Simulation summary

Compound & Symmetry & Method & Result \\
\hline
Lu2Co(SO4)2(TeO3)2 & P-1 & r2SCAN+U & RMS atomic displacement (O, a axis, 298 K) 0.109 Å; root-mean-square displacement of oxygen atoms along b at 298 K 0.113 Å; √⟨u_c²⟩ of O at 298 K 0.112 Å \\
Na2CeCdO4 & P2/m & DFT-r2SCAN & RMS atomic displacement (Cd, a axis, 298 K) 0.074 Å; root-mean-square displacement of cadmium atoms along b at 298 K 0.082 Å; √⟨u_c²⟩ of Cd at 298 K 0.101 Å; RMS atomic displacement (O, a axis, 298 K) 0.090 Å; root-mean-square displacement of oxygen atoms along b at 298 K 0.091 Å; √⟨u_c²⟩ of O at 298 K 0.090 Å \\
lithium cobalt(II) phosphate & C2/c & r2SCAN+U & RMS atomic displacement (Li, a axis, 298 K) 0.157 Å; root-mean-square displacement of lithium atoms along b at 298 K 0.107 Å; √⟨u_c²⟩ of Li at 298 K 0.100 Å; RMS atomic displacement (Co, a axis, 298 K) 0.082 Å; root-mean-square displacement of cobalt atoms along b at 298 K 0.069 Å; √⟨u_c²⟩ of Co at 298 K 0.068 Å \\
Hf2FePtBi2 & I-42d & DFT-r2SCAN & √⟨u_c²⟩ of Hf at 298 K 0.068 Å; rms thermal displacement of Hf atoms normal to the c axis at 298 K 0.068 Å; √⟨u_c²⟩ of Fe at 298 K 0.067 Å; rms thermal displacement of Fe atoms normal to the c axis at 298 K 0.069 Å; √⟨u_c²⟩ of Pt at 298 K 0.068 Å; rms thermal displacement of Pt atoms normal to the c axis at 298 K 0.066 Å \\
Ti2Pd2InSb & I-42d & DFT-r2SCAN & √⟨u_c²⟩ of Ti at 298 K 0.075 Å; rms thermal displacement of Ti atoms normal to the c axis at 298 K 0.075 Å; √⟨u_c²⟩ of Pd at 298 K 0.076 Å; rms thermal displacement of Pd atoms normal to the c axis at 298 K 0.076 Å; √⟨u_c²⟩ of In at 298 K 0.077 Å; rms thermal displacement of In atoms normal to the c axis at 298 K 0.078 Å \\
δ-caesium lead iodide & - & r2SCAN+rVV10 & RMS atomic displacement (I, a axis, 298 K) 0.163 Å; root-mean-square displacement of iodine atoms along b at 298 K 0.159 Å; √⟨u_c²⟩ of I at 298 K 0.165 Å \\
Ba2Cu2ThSe5 & C2/m & r2SCAN+rVV10 & RMS atomic displacement (Th, a axis, 298 K) 0.093 Å; root-mean-square displacement of thorium atoms along b at 298 K 0.076 Å; √⟨u_c²⟩ of Th at 298 K 0.085 Å; RMS atomic displacement (Se, a axis, 298 K) 0.100 Å; root-mean-square displacement of selenium atoms along b at 298 K 0.095 Å; √⟨u_c²⟩ of Se at 298 K 0.098 Å \\
Ga2CrMoO6 & C2/c & r2SCAN+U & RMS atomic displacement (Ga, a axis, 298 K) 0.064 Å; root-mean-square displacement of gallium atoms along b at 298 K 0.067 Å; √⟨u_c²⟩ of Ga at 298 K 0.064 Å; RMS atomic displacement (Cr, a axis, 298 K) 0.062 Å; root-mean-square displacement of chromium atoms along b at 298 K 0.058 Å; √⟨u_c²⟩ of Cr at 298 K 0.057 Å \\
SnSiO3 & P2/c & DFT-r2SCAN & RMS atomic displacement (Sn, a axis, 298 K) 0.106 Å; root-mean-square displacement of tin atoms along b at 298 K 0.108 Å; √⟨u_c²⟩ of Sn at 298 K 0.100 Å; RMS atomic displacement (Si, a axis, 298 K) 0.082 Å; root-mean-square displacement of silicon atoms along b at 298 K 0.076 Å; √⟨u_c²⟩ of Si at 298 K 0.081 Å \\
La4Ga6O15 & Ima2 & DFT-r2SCAN & RMS atomic displacement (La, a axis, 298 K) 0.087 Å; root-mean-square displacement of lanthanum atoms along b at 298 K 0.073 Å; √⟨u_c²⟩ of La at 298 K 0.075 Å; RMS atomic displacement (Ga, a axis, 298 K) 0.082 Å; root-mean-square displacement of gallium atoms along b at 298 K 0.088 Å; √⟨u_c²⟩ of Ga at 298 K 0.070 Å \\
BaPd(SO4)2 & C2/m & DFT-r2SCAN & RMS atomic displacement (S, a axis, 298 K) 0.143 Å; root-mean-square displacement of sulfur atoms along b at 298 K 0.096 Å; √⟨u_c²⟩ of S at 298 K 0.113 Å; RMS atomic displacement (O, a axis, 298 K) 0.171 Å; root-mean-square displacement of oxygen atoms along b at 298 K 0.139 Å; √⟨u_c²⟩ of O at 298 K 0.139 Å \\
Na2Gd2MgSi4O12F2 & P21/c & DFT-r2SCAN & RMS atomic displacement (Mg, a axis, 298 K) 0.073 Å; root-mean-square displacement of magnesium atoms along b at 298 K 0.072 Å; √⟨u_c²⟩ of Mg at 298 K 0.084 Å; RMS atomic displacement (Si, a axis, 298 K) 0.069 Å; root-mean-square displacement of silicon atoms along b at 298 K 0.068 Å; √⟨u_c²⟩ of Si at 298 K 0.063 Å \\
Ba3CaIrO6 & R-3c & DFT-r2SCAN & √⟨u_c²⟩ of Ba at 298 K 0.081 Å; rms thermal displacement of Ba atoms normal to the c axis at 298 K 0.082 Å; √⟨u_c²⟩ of Ca at 298 K 0.070 Å; rms thermal displacement of Ca atoms normal to the c axis at 298 K 0.079 Å; √⟨u_c²⟩ of Ir at 298 K 0.057 Å; rms thermal displacement of Ir atoms normal to the c axis at 298 K 0.061 Å \\
Dy2SnS5 & Pbam & DFT-r2SCAN & RMS atomic displacement (Dy, a axis, 298 K) 0.095 Å; root-mean-square displacement of dysprosium atoms along b at 298 K 0.077 Å; √⟨u_c²⟩ of Dy at 298 K 0.073 Å; RMS atomic displacement (Sn, a axis, 298 K) 0.089 Å; root-mean-square displacement of tin atoms along b at 298 K 0.076 Å; √⟨u_c²⟩ of Sn at 298 K 0.071 Å \\
Ba2Ag(BO3)2 & C2/m & DFT-r2SCAN & RMS atomic displacement (Ag, a axis, 298 K) 0.108 Å; root-mean-square displacement of silver atoms along b at 298 K 0.074 Å; √⟨u_c²⟩ of Ag at 298 K 0.087 Å; RMS atomic displacement (Ba, a axis, 298 K) 0.105 Å; root-mean-square displacement of barium atoms along b at 298 K 0.091 Å; √⟨u_c²⟩ of Ba at 298 K 0.097 Å \\
CaTi4O8 & P-1 & r2SCAN+U & RMS atomic displacement (Ca, a axis, 298 K) 0.105 Å; root-mean-square displacement of calcium atoms along b at 298 K 0.097 Å; √⟨u_c²⟩ of Ca at 298 K 0.082 Å; RMS atomic displacement (Ti, a axis, 298 K) 0.061 Å; root-mean-square displacement of titanium atoms along b at 298 K 0.063 Å; √⟨u_c²⟩ of Ti at 298 K 0.087 Å \\
NASICON-type KSn2(PO4)3 & - & DFT-r2SCAN & √⟨u_c²⟩ of O at 298 K 0.101 Å; rms thermal displacement of O atoms normal to the c axis at 298 K 0.101 Å \\
ZnSnTeO6 & P321 & DFT-r2SCAN & √⟨u_c²⟩ of O at 298 K 0.080 Å; rms thermal displacement of O atoms normal to the c axis at 298 K 0.075 Å \\
CdPt3O6 & Cmmm & DFT-r2SCAN & RMS atomic displacement (Cd, a axis, 298 K) 0.085 Å; root-mean-square displacement of cadmium atoms along b at 298 K 0.066 Å; √⟨u_c²⟩ of Cd at 298 K 0.071 Å; RMS atomic displacement (Pt, a axis, 298 K) 0.048 Å; root-mean-square displacement of platinum atoms along b at 298 K 0.050 Å; √⟨u_c²⟩ of Pt at 298 K 0.053 Å \\
CsNdZnTe3 & Cmcm & r2SCAN+rVV10 & RMS atomic displacement (Cs, a axis, 298 K) 0.144 Å; root-mean-square displacement of cesium atoms along b at 298 K 0.145 Å; √⟨u_c²⟩ of Cs at 298 K 0.201 Å; RMS atomic displacement (Nd, a axis, 298 K) 0.104 Å; root-mean-square displacement of neodymium atoms along b at 298 K 0.145 Å; √⟨u_c²⟩ of Nd at 298 K 0.111 Å \\
AuGaSe2 & P42/m & r2SCAN+rVV10 & √⟨u_c²⟩ of Au at 298 K 0.148 Å; rms thermal displacement of Au atoms normal to the c axis at 298 K 0.167 Å; √⟨u_c²⟩ of Ga at 298 K 0.118 Å; rms thermal displacement of Ga atoms normal to the c axis at 298 K 0.168 Å; √⟨u_c²⟩ of Se at 298 K 0.142 Å; rms thermal displacement of Se atoms normal to the c axis at 298 K 0.159 Å \\
Mg3CdTe4 & P-4m2 & r2SCAN+rVV10 & √⟨u_c²⟩ of Mg at 298 K 0.142 Å; rms thermal displacement of Mg atoms normal to the c axis at 298 K 0.141 Å; √⟨u_c²⟩ of Cd at 298 K 0.154 Å; rms thermal displacement of Cd atoms normal to the c axis at 298 K 0.150 Å; √⟨u_c²⟩ of Te at 298 K 0.131 Å; rms thermal displacement of Te atoms normal to the c axis at 298 K 0.129 Å \\
yttrium oxytungstate & P212121 & DFT-r2SCAN & RMS atomic displacement (Y, a axis, 298 K) 0.070 Å; root-mean-square displacement of yttrium atoms along b at 298 K 0.069 Å; √⟨u_c²⟩ of Y at 298 K 0.070 Å; RMS atomic displacement (W, a axis, 298 K) 0.061 Å; root-mean-square displacement of tungsten atoms along b at 298 K 0.061 Å; √⟨u_c²⟩ of W at 298 K 0.060 Å \\
ErPt2Si2 & P4/nmm & DFT-r2SCAN & √⟨u_c²⟩ of Er at 298 K 0.086 Å; rms thermal displacement of Er atoms normal to the c axis at 298 K 0.079 Å; √⟨u_c²⟩ of Pt at 298 K 0.082 Å; rms thermal displacement of Pt atoms normal to the c axis at 298 K 0.078 Å; √⟨u_c²⟩ of Si at 298 K 0.076 Å; rms thermal displacement of Si atoms normal to the c axis at 298 K 0.080 Å \\
CdIn4Br6 & P4/mnc & r2SCAN+rVV10 & √⟨u_c²⟩ of Cd at 298 K 0.140 Å; rms thermal displacement of Cd atoms normal to the c axis at 298 K 0.156 Å; √⟨u_c²⟩ of In at 298 K 0.224 Å; rms thermal displacement of In atoms normal to the c axis at 298 K 0.202 Å; √⟨u_c²⟩ of Br at 298 K 0.153 Å; rms thermal displacement of Br atoms normal to the c axis at 298 K 0.153 Å \\
Ba6Ru2ON6 & R-3 & DFT-r2SCAN & √⟨u_c²⟩ of Ba at 298 K 0.120 Å; rms thermal displacement of Ba atoms normal to the c axis at 298 K 0.102 Å; √⟨u_c²⟩ of Ru at 298 K 0.096 Å; rms thermal displacement of Ru atoms normal to the c axis at 298 K 0.081 Å; √⟨u_c²⟩ of O at 298 K 0.113 Å; rms thermal displacement of O atoms normal to the c axis at 298 K 0.102 Å \\
Ni5O8 & C2/m & r2SCAN+U & RMS atomic displacement (Ni, a axis, 298 K) 0.062 Å; root-mean-square displacement of nickel atoms along b at 298 K 0.053 Å; √⟨u_c²⟩ of Ni at 298 K 0.060 Å; RMS atomic displacement (O, a axis, 298 K) 0.071 Å; root-mean-square displacement of oxygen atoms along b at 298 K 0.064 Å; √⟨u_c²⟩ of O at 298 K 0.068 Å \\
lanthanum orthovanadate & P21/c & DFT-r2SCAN & RMS atomic displacement (La, a axis, 298 K) 0.080 Å; root-mean-square displacement of lanthanum atoms along b at 298 K 0.076 Å; √⟨u_c²⟩ of La at 298 K 0.079 Å; RMS atomic displacement (V, a axis, 298 K) 0.068 Å; root-mean-square displacement of vanadium atoms along b at 298 K 0.074 Å; √⟨u_c²⟩ of V at 298 K 0.074 Å \\
NaBa3NbO6 & R-3c & DFT-r2SCAN & √⟨u_c²⟩ of O at 298 K 0.090 Å; rms thermal displacement of O atoms normal to the c axis at 298 K 0.099 Å \\
tetragonal lanthanum oxide fluoride & P4/nmm & DFT-r2SCAN & √⟨u_c²⟩ of La at 298 K 0.066 Å; rms thermal displacement of La atoms normal to the c axis at 298 K 0.069 Å; √⟨u_c²⟩ of O at 298 K 0.087 Å; rms thermal displacement of O atoms normal to the c axis at 298 K 0.079 Å; √⟨u_c²⟩ of F at 298 K 0.093 Å; rms thermal displacement of F atoms normal to the c axis at 298 K 0.108 Å \\
KCuZrF7 & Cmcm & DFT-r2SCAN & RMS atomic displacement (Zr, a axis, 298 K) 0.095 Å; root-mean-square displacement of zirconium atoms along b at 298 K 0.077 Å; √⟨u_c²⟩ of Zr at 298 K 0.082 Å; RMS atomic displacement (F, a axis, 298 K) 0.140 Å; root-mean-square displacement of fluorine atoms along b at 298 K 0.131 Å; √⟨u_c²⟩ of F at 298 K 0.114 Å \\
La2OSeF2 & R-3m & DFT-r2SCAN & √⟨u_c²⟩ of F at 298 K 0.120 Å; rms thermal displacement of F atoms normal to the c axis at 298 K 0.095 Å \\